{"formula": "Sr2CdP2", "sg": "Cmc21", "xc": "r2SCAN meta-GGA", "V/N [Å³ per atom]": 27.1}